DFT results

PrBi (Fm-3m) by r²SCAN+rVV10 → density 8.36 g/cm³, energy above competing phases -240 meV/atom, states at Fermi level 0.12 per eV per atom